When wurtzite Al0.83Sc0.17N with Gd on 4.17% of the cation sites (stress-free, one quasi-random Al38Sc8Gd2N48 cell, single domain) is calculated with r²SCAN+rVV10 (remark: not checked against measurements), the stiffness coefficient C11 is 329 GPa, the stiffness coefficient C12 is 143 GPa, the stiffness coefficient C13 is 125 GPa, the stiffness coefficient C33 is 277 GPa and the stiffness coefficient C44 is 100 GPa.